Computed values

According to r²SCAN+SOC, V_{Ba}⁰ in barium platinum phosphide BaPtP₂ (space group P2/m) (32-atom cell, chemical potentials of the pure elements) (remark: doubtful: it includes the strain energy of another functional's geometry) has a defect formation enthalpy ΔHf of 3.47 eV. At the PBEsol level, a neutral Au-on-Ca antisite in CaLaAuSn (space group F-43m) (32-atom cell, from the pure elements) shows a defect formation enthalpy ΔHf of 1.21 eV. At the HSE06 level, v_{F}⁰ (site 1 of 2) in RbH₄VO₂F₄ (space group C2/c) (24-atom cell, chemical potentials of the pure elements) (remark: doubtful: it includes the strain energy of another functional's geometry) shows a defect formation enthalpy ΔHf of 5.24 eV. At the HSE06 level, V_{F}⁰ in RbLiSiF₆ (space group P312) (27-atom cell, chemical potentials of the pure elements) shows a defect formation enthalpy ΔHf of 6.52 eV. At the PBEsol level, V_{Se}⁰ (site 4 of 7) in barium aluminum selenide BaAl₄Se₇ (space group Pc) (24-atom cell, chemical potentials of the pure elements) shows a defect formation enthalpy ΔHf of 2.65 eV. At the r2SCAN level, V_{N}⁰ (next to 6 Sc) in yttrium scandium indium nitride YSc₄InN₆ (space group P-3m1) (36-atom cell, chemical potentials of the pure elements) shows a defect formation enthalpy ΔHf of 3.75 eV. At the r²SCAN+SOC level, V_{Ca}⁰ in intermetallic Ca₂Pd₂Cu (space group Immm) (30-atom cell, chemical potentials of the pure elements) (remark: doubtful: it includes the strain energy of another functional's geometry) shows a defect formation enthalpy ΔHf of 2.52 eV. According to mBEEF, V_{La}⁰ (14-fold site) in intermetallic La₃Rh₂In₃ (space group P-1) (32-atom cell, chemical potentials of the pure elements) (remark: doubtful: it includes the strain energy of another functional's geometry) has a defect formation enthalpy ΔHf of 2.66 eV. At the HSE06 level, a neutral Si-on-Ge antisite (next to 3 Ge, 2 Si, 2 Ti and 3 V) in Ti3VGe4Si4 (space group C2) (36-atom cell, from the pure elements) (remark: doubtful: it includes the strain energy of another functional's geometry) shows a defect formation enthalpy ΔHf of -0.26 eV. According to rSCAN, a neutral Al vacancy in TiAl2 (space group I4/mmm) (27-atom cell, Ti-rich) (remark: doubtful: it includes the strain energy of another functional's geometry) has a defect formation enthalpy ΔHf of 1.16 eV. According to mBEEF, a neutral Mg-on-Pd antisite (site 1 of 3) in Mg2Pd3Sn2 (space group R3m) (28-atom cell, from the pure elements) (remark: doubtful: it includes the strain energy of another functional's geometry) has a defect formation enthalpy ΔHf of 2.11 eV. According to AM05, V_{Pd}⁰ in intermetallic Pd₂AgCu₅ (space group I4/mmm) (32-atom cell, chemical potentials of the pure elements) (remark: doubtful: it includes the strain energy of another functional's geometry) has a defect formation enthalpy ΔHf of 2.16 eV. According to r2SCAN, V_{La}⁰ (site 1 of 2) in lanthanum yttrium lutetium oxide La₂Y₃LuO₉ (space group P3m1) (45-atom cell, chemical potentials of the pure elements) has a defect formation enthalpy ΔHf of 13.65 eV. According to r2SCAN, a neutral Sb-on-Sc antisite (13-fold site) in Sc4CoSb (space group C2/c) (24-atom cell, from the pure elements) has a defect formation enthalpy ΔHf of -2.00 eV. According to r²SCAN+SOC, V_{Si}⁰ (site 1 of 2) in W₃MoSi₂C₆ (space group P3m1) (48-atom cell, chemical potentials of the pure elements) (remark: doubtful: it includes the strain energy of another functional's geometry) has a defect formation enthalpy ΔHf of 4.20 eV. At the PET-OMat-S (machine-learned potential) level, a neutral Sc vacancy in Sc3Ru2IrAl3 (space group P-62m) (27-atom cell, from the pure elements) shows a defect formation enthalpy ΔHf of 3.51 eV. At the LDA level, V_{Te}⁰ (4-fold site) in cadmium mercury telluride Cd₂HgTe₃ (space group C2) (24-atom cell, chemical potentials of the pure elements) (remark: doubtful: it includes the strain energy of another functional's geometry) shows a defect formation enthalpy ΔHf of 1.70 eV. According to PBEsol, Sc_{Pt}⁰ in intermetallic ScPt₂Zn (space group I4/mmm) (32-atom cell, chemical potentials of the pure elements) has a defect formation enthalpy ΔHf of 1.56 eV. At the PBEsol level, a neutral Ag vacancy (next to 3 Ag, 2 S and 1 Te) in Ag2TeS (space group Pc) (32-atom cell, from the pure elements) shows a defect formation enthalpy ΔHf of 0.29 eV. According to r²SCAN+D3(BJ), Geᵢ⁰ in molybdenum germanide Mo₂Ge₃ (space group C2/m) (30-atom host supercell, Mo-rich regime) (remark: doubtful: it includes the strain energy of another functional's geometry) has a defect formation enthalpy ΔHf of 0.21 eV. At the vdW-DF2 level, a neutral Sn vacancy (site 8 of 8) in Sn4SiGe3 (space group Pm) (32-atom cell, from the pure elements) (remark: doubtful: it includes the strain energy of another functional's geometry) shows a defect formation enthalpy ΔHf of -1.54 eV. At the PET-OMat-S (machine-learned potential) level, V_{Ga}⁰ (site 1 of 4) in In₄Ga₄P₇As (space group P1) (32-atom cell, chemical potentials of the pure elements) shows a defect formation enthalpy ΔHf of 3.58 eV. At the r2SCAN level, Agᵢ⁰ in intermetallic AgSnBi (space group R-3m) (24-atom cell, chemical potentials of the pure elements) shows a defect formation enthalpy ΔHf of 0.37 eV. At the MACE-MPA-0 (machine-learned potential) level, V_{Ca}⁰ in calcium aluminum arsenide CaAl₂As₂ (space group R-3m) (65-atom cell, chemical potentials of the pure elements) shows a defect formation enthalpy ΔHf of 2.21 eV.